Computed values

* Nb3Pt2 in I4/mmm: r2SCAN-L computed bandgap 0.00 eV
* CaAlNi<sub>4</sub> in F-43m: LAK ΔH<sub>f</sub> -0.10 eV/atom